## monoclinic GeIrSe (#4), V$_{Se}$ defect, under growth conditions most conducive to the defect, on the 2a site at (0.15, 0.75, 0.62)
r2SCAN with HSE06 band edges results
remark: further charges may be stable
energy of defect formation with the Fermi level at the gap centre: 2.24 eV

## rhombohedral NaBS$_{2}$ (#167), B$_{S}$ defect, at (0.88, 0, 0.25) on a 18e lattice site
r2SCAN with HSE06 band edges results
(2+/+) defect level above the top of the valence band: 0.57 eV
(2+/+) defect level below the bottom of the conduction band: 2.93 eV
(0/-) defect level above the top of the valence band: 1.89 eV
(0/-) defect level below the bottom of the conduction band: 1.60 eV
(-/2-) defect level above the top of the valence band: 3.34 eV
(-/2-) defect level below the bottom of the conduction band: 0.15 eV

## Bi3S4 (R-3m)
r2SCAN+rVV10 results
E$_{exf}$ per unit area: 18.4 meV/Å²
E$_{exf}$: 40 meV/atom
Fermi-level DOS of the isolated layer: 0.28 per eV per atom
monolayer work function: 4.83 eV
geometric thickness of one layer (without vdW radii): 9.49 angstrom

## Zn2TiO4 (P4322), Ti on Zn's site, site 4a at 0 0.24 0
HSE06 results
remark: further charges may be stable
(2+/+) defect level above the top of the valence band: 3.24 eV
(2+/+) defect level below the bottom of the conduction band: 0.92 eV

## Ag$_{x}$Cu$_{1-x}$AlO$_{2}$ (x = 0.9) (#166), substitutionally disordered alloy
r2SCAN results
volume: 10.9 Å³ per atom

## α-NbPt$_{3}$(010) surface, NbPt-terminated, with 2 Pt beneath and, on the other side, terminated by 2 Pt, with NbPt beneath
r2SCAN results
averaged surface energy E$_{surf}$: 2.45 J m-2
directionally averaged mean tensile surface stress f: 1.9 N/m

## monoclinic CdC$_{4}$N$_{2}$H$_{4}$Cl$_{2}$ (#12), Br$_{Cl}$ defect, equilibrated with the crystal's decomposition phases
r2SCAN+rVV10 with HSE06 band edges results
remark: further charges may be stable
energy of defect formation with the Fermi level at the gap centre: 0.02 eV

## WS2, Ti migration by the interstitial mechanism, bulk 2H, charge +1, unpaired electrons: 3
HSE06 results
remark: this method missed its lab check
migration energy barrier E$_{m}$ within the (0 0 1) plane: 0.80 eV

## orthorhombic CsHoZnTe$_{3}$ (#63), Ba$_{Cs}$ defect, at the allowed chemical potentials that minimize its formation energy
r2SCAN+rVV10 with HSE06 band edges results
energy of formation for net charge +1 with the electron chemical potential at the VBM: -0.43 eV
energy of formation for net charge -1 with the electron chemical potential at the VBM: 3.28 eV

## tetragonal Ag$_{2}$MgSnSe$_{4}$ (#82), V$_{Sn}$ defect
HSE06 results
(2+/+) defect level above the top of the valence band: 0.47 eV
(2+/+) defect level below the bottom of the conduction band: 0.84 eV

## geikielite (MgTiO3) (R-3), neutral O vacancy, O-rich
r2SCAN results
formation energy E$_{f}$: 6.41 eV

## tetragonal BaVP (#129)
r2SCAN+rVV10 results
E$_{f}$: -0.94 eV atom⁻¹